Calculated properties

1. Zn(acac) adsorbed on Rh(111), acac: acetylacetonate: optB88-vdW//rev-vdW-DF2 (remark: the same calculation in rev-vdW-DF2 missed its lab check) formation energy (against Zn(s), CH4(g), H2O(g) and H2(g)) 3.33 eV
2. N₂ interstitial in amorphous InGaZnO₄ with a low mass density of 5.24 g cm⁻³, void-adjacent site, q = 0 geometry: N₂ molecule, no metal bond on one N, d(N–In) = 2.61 Å for the other, E_F = E_CBM, referenced to gas-phase N₂: HSE06 (relaxed in HSE06) (remark: a learned potential made the glass; not checked against measurements; without dispersion; one site in one model) formation energy (charge 0) 0.23 eV
3. CH3CH2CH2 adsorbed on Al-terminated RuAl(100): rev-vdW-DF2 (remark: this method missed its lab check) formation energy (against CH4(g) and H2(g)) 1.32 eV
4. nitrogen substituting for oxygen in amorphous indium gallium oxide with In:Ga = 1:2, O site with initial bond lengths O–Ga 1.90, 1.90, 1.97 Å and O–In 2.54 Å, Fermi level at the CBM, chemical potentials from ½N₂ and ½O₂: HSE06 (relaxed in HSE06) (remark: a learned potential made the glass; not checked against measurements, and a related check on crystals missed; one site in one model) formation energy (charge +1) 5.88 eV, formation energy (charge 0) 4.82 eV, formation energy (charge -1) 2.89 eV
5. Ti(N(CH3)2)Cl adsorbed on Si-terminated C49-TiSi2(021) (axes a < c < b): rev-vdW-DF2 (remark: this method missed its lab check) formation energy (against Ti(s), CH4(g), NH3(g), HCl(g) and H2(g)) -1.76 eV
6. NH₂N on the (211) surface of iridium: optB88-vdW//rev-vdW-DF2 (remark: the same calculation in rev-vdW-DF2 missed its lab check) formation energy (against NH3(g) and H2(g)) 0.47 eV
7. SiCH₂CHCH₂ on the silicon-terminated IrSi(011) surface, Miller index referred to axes b < a < c: rev-vdW-DF2 (remark: this method missed its lab check) formation energy (against CH4(g), SiH4(g) and H2(g)) 1.13 eV
8. CH₂N adsorbed on Ru/Si-terminated CsCl-type RuSi(110): RPBE//rev-vdW-DF2 (remark: the same calculation in rev-vdW-DF2 missed its lab check) formation energy (against CH4(g), NH3(g) and H2(g)) 1.96 eV
9. cyclo[C(CH₂CH₃)CH₂CH₂CH₂CH₂CH₂]* on Ru(101̄5): optB88-vdW//rev-vdW-DF2 (remark: the same calculation in rev-vdW-DF2 missed its lab check) formation energy (against CH4(g) and H2(g)) 4.26 eV
10. adsorbed O atom on N-precovered Mo(110), N precoverage 7.1 × 10¹⁴ cm⁻², in-plane cell area 1.12 nm²: rev-vdW-DF2 (remark: this method missed its lab check on clean surfaces; the layer rearranges into a higher form than its reference, and a lower one may exist) formation energy (against H2O(g) and H2(g)) -1.34 eV, change in adsorption energy from the clean surface (positive if weaker) 0.49 eV
11. Mo(HF)(NH)F₂/β-Mo₂N(001) (mixed Mo/N termination): optB88-vdW//rev-vdW-DF2 (remark: the same calculation in rev-vdW-DF2 missed its lab check; some starts fell apart, so it may be short-lived) formation energy (against Mo(s), HF(g), NH3(g) and H2(g)) -3.20 eV
12. Al bearing 2 CH₃CH(CH₂)CH₃ ligands, adsorbed on the mixed Al–Co-terminated (110) facet of CoAl: optB88-vdW//rev-vdW-DF2 (remark: the same calculation in rev-vdW-DF2 missed its lab check) formation energy (against Al(s), CH4(g) and H2(g)) 2.92 eV
13. CHCCHCHC on the (110) surface of tungsten: RPBE//rev-vdW-DF2 (remark: the same calculation in rev-vdW-DF2 missed its lab check) formation energy (against CH4(g) and H2(g)) 4.49 eV
14. nitrogen substituting for oxygen in amorphous indium zinc oxide with In:Zn = 5:1, O site, d(In–O) = 2.09, 2.10, 2.16 Å in the defect-free cell, E_F = E_CBM, chemical potentials from ½N₂ and ½O₂: HSE (remark: a learned potential made the glass; not checked against measurements, and a related check on crystals missed; one site in one model; may include the glass's own relaxation) formation energy (charge +1) 4.66 eV, formation energy (charge -1) 4.33 eV
15. interstitial O near the interface of amorphous HfO2 on amorphous In3GaZn2O8, 5.8 Å into the amorphous In3GaZn2O8 from interface 2, bonded to 1 O at charge +2, bonded to 1 Ga + 2 In + 1 Zn at charge -2, Fermi level at the VBM of amorphous In3GaZn2O8, against O2 molecules: r²SCAN (remark: one site in one model; the defect moves or rebonds away from this site; not converged with the cell's size; not checked against measurements) formation energy (charge +1) 1.19 eV, formation energy (charge -2) 2.41 eV
16. Mo(N(CH3)2) adsorbed on Mo/Si-terminated tetragonal MoSi2(110): rev-vdW-DF2 (remark: this method missed its lab check) formation energy (against Mo(s), CH4(g), NH3(g) and H2(g)) 2.36 eV
17. SiN(ads) on NiSi(111) with Ni/Si termination: RPBE//rev-vdW-DF2 (remark: the same calculation in rev-vdW-DF2 missed its lab check) formation energy (against NH3(g), SiH4(g) and H2(g)) 0.46 eV
18. HfNI₂(ads) on HfN(100) with Hf/N termination: RPBE//rev-vdW-DF2 (remark: the same calculation in rev-vdW-DF2 missed its lab check; the program warned about an electronic state) formation energy (against Hf(s), HI(g), NH3(g) and H2(g)) -4.28 eV
19. atomic O adsorbed on Al/Rh-terminated RhAl(110): RPBE//rev-vdW-DF2 (remark: the same calculation in rev-vdW-DF2 missed its lab check) formation energy (against H2O(g) and H2(g)) -0.13 eV
20. two H trapped at one O vacancy in amorphous In–Ga–Zn–O with an In:Ga:Zn cation ratio of 3:1:2, mean over sites, Fermi level at the conduction band minimum, against ½O₂ and ½H₂: HISS (remark: a learned potential made the glass; not checked against measurements) formation energy (charge +2) 2.95 eV, formation energy (charge 0) 4.08 eV
21. CH₃NH/γ-TiAl(110) (Al-terminated): r²SCAN+rVV10//rev-vdW-DF2 (remark: the same calculation in rev-vdW-DF2 missed its lab check; the slab's lower magnetic state isn't used) formation energy (against CH4(g), NH3(g) and H2(g)) 0.03 eV
22. near-interfacial V_O in an amorphous Al₂O₃/InGa₃Zn₂O₈ bilayer, both layers amorphous, z = 2.8 Å into a-InGa₃Zn₂O₈ (z = 0 at interface 2), bonding neighbors: 3 Ga, 1 Zn, E_F = 0 at the a-InGa₃Zn₂O₈ VBM, O₂ molecules as chemical potential reference: r²SCAN (remark: one site in one model; a lower structure may be missing; not checked against measurements) formation energy (charge +2) -0.19 eV
23. SiH₂F(ads) on CoSi(100) with Co/Si termination: rev-vdW-DF2 (remark: this method missed its lab check) formation energy (against HF(g), SiH4(g) and H2(g)) -2.42 eV
24. oxygen interstitial defect in amorphous In-Ga-Zn oxide of metal composition In:Ga:Zn = 1:2:1, E_F = E_c, μ = ½E(O₂), O_a–O_b peroxo species when q = 0, r(O_a–Zn) = 2.03 Å, r(O_a–In) = 2.17 Å, r(O_b–In) = 2.18, 2.25, 2.52 Å: HSE (remark: a learned potential made the glass; not checked against measurements, and a related check on crystals missed; a single hole may be bound too weakly; one site in one model) formation energy (charge -1) -0.48 eV